Formula, Symmetry, Case, Theory, Remark, Result
LaNiGa₃, I4mm, "gallium-site tin (6-fold site), 1 out of 15", PBEsol, -, electronic DOS in a window of about ±0.4 eV centered on the Fermi energy 0.464 states/eV per atom
CaMnAsH, P4/nmm, "neutral hydrogen-site vacancy, 32-atom host supercell", PBEsol, -, electronic DOS in a window of about ±0.4 eV centered on the Fermi energy 0.429 states/eV per atom; spin polarization near the Fermi level -15.97 %; cell spin magnetic moment 13.59 μB; largest single-site spin moment (m_max) 2.136 μB
LaPdZnGe₂, I4̄m2, "neutral germanium-site vacancy, 25-atom host supercell", HSE06, -, electronic DOS in a window of about ±0.4 eV centered on the Fermi energy 0.299 states/eV per atom
NbRhAu, I4mm, -, PBEsol, -, electronic DOS in a window of about ±0.4 eV centered on the Fermi energy 0.628 states/eV per atom
Hf₂PdGe₂, P4/mbm, "germanium-site indium, 1 out of 12", BEEF-vdW, -, electronic DOS in a window of about ±0.4 eV centered on the Fermi energy 0.435 states/eV per atom
Fe4Pt2Pd5Ni5, Cm, -, HSE06, -, electronic DOS in a window of about ±0.4 eV centered on the Fermi energy 0.280 states/eV per atom; spin polarization near the Fermi level -29.56 %; largest single-site spin moment (m_max) 3.642 μB
V₁₂Al₃Ge, Pmmm, "aluminum-site gallium (site 2 of 2), 1 out of 6", PBEsol, -, electronic DOS in a window of about ±0.4 eV centered on the Fermi energy 1.347 states/eV per atom
Sr₃Pt₇Au₂, C2/m, -, vdW-DF3-opt1, -, electronic DOS in a window of about ±0.4 eV centered on the Fermi energy 0.523 states/eV per atom
TiMo6Al, Pm-3, "Zn substituting for Al, 1 in 4", PBEsol, -, electronic DOS in a window of about ±0.4 eV centered on the Fermi energy 0.639 states/eV per atom
Ta₄AlSi, P4/mcc, "neutral silicon-site vacancy, 24-atom host supercell", WC, -, electronic DOS in a window of about ±0.4 eV centered on the Fermi energy 0.642 states/eV per atom
Co3Ni5, Pmm2, "neutral Co vacancy (site 1 of 3), 32-atom cell", r2SCAN, -, electronic DOS in a window of about ±0.4 eV centered on the Fermi energy 1.052 states/eV per atom; spin polarization near the Fermi level -73.61 %; largest single-site spin moment (m_max) 2.043 μB
IrPt11Ag4, Amm2, close pair, PBEsol, -, electronic DOS in a window of about ±0.4 eV centered on the Fermi energy 0.887 states/eV per atom; binding energy Eb of the defect pair (negative for attraction) -0.083 eV
Y₂PtNi₃Si₄, P4̄m2, -, PBEsol, -, electronic DOS in a window of about ±0.4 eV centered on the Fermi energy 0.465 states/eV per atom
Nb₃Co₃GeSi₂, P6̄, "silicon-site gallium (next to 3 Co and 6 Nb), Ga doping level: 25%", PBEsol, "doubtful: the average over energy may be far from the value at the Fermi level itself, and can even change the other way", electronic DOS in a window of about ±0.4 eV centered on the Fermi energy 0.846 states/eV per atom; spin polarization near the Fermi level -2.24 %
V₂Sn₃S₁₀, C2/m, -, HSE03, -, electronic DOS in a window of about ±0.4 eV centered on the Fermi energy 0.107 states/eV per atom; spin polarization near the Fermi level 70.17 %; largest single-site spin moment (m_max) 1.198 μB
W2RhAl5, P4/mmm, -, MS-PBEl, -, electronic DOS in a window of about ±0.4 eV centered on the Fermi energy 0.588 states/eV per atom